Computed values

crystal, symmetry, case, measured, method, calculated band-gap energy [eV]
CrMn2Co, Fm-3m, +1.6% biaxial strain in the (110) plane, -, r²SCAN, 0.0
H6Mg2Pb, P-31m, -, -, HSE, 1.4
Na2S4SnZn, I-42m, -, "Na2S4SnZn (tetragonal, I-4): band gap = 3.1 eV", AK13, 2.8
Pt2Se5Te3Ti2, P3m1, -, -, OFR2, 0.0